Computed values

Ca2LaY in P4mm, (110) surface, 5.3 Å film by MS-PBEl -> work function 2.64 eV
Ti3Mo2Zn in P4/mmm, No. 123, (101) surface, 9.0 Å thick by r²SCAN -> work function 3.35 eV
YCu3P2 in C2/m, No. 12, (001) surface, 12.7 Å thick by HSE -> work function 2.58 eV
IrNi5 in P-62m, No. 189, (10-10) surface, 7.5 Å thick by r²SCAN -> work function 4.37 eV
CoNiGe in P-62m, (10-10) surface, 22.8 Å film by r²SCAN -> work function 4.65 eV
TiHg in P4/mmm, No. 123, (110) surface, 12.7 Å thick by GGA-PBEsol (remark: doubtful) -> work function 4.21 eV
Au5Ag2Cu in I4/mmm, (100) surface, 6.0 Å film by HISS -> work function 4.68 eV
δ-Pd2Al3, (10-10) surface, 14.6 Å thick by HSE -> work function 4.49 eV